First-principles data

| crystal | theory | capture barrier for electrons [eV] |
|---|---|---|
| Hg in a 10 nm thick Ga₁₈In₁₈N₃₆ layer | HSE06 configuration-coordinate curves | 0.326 |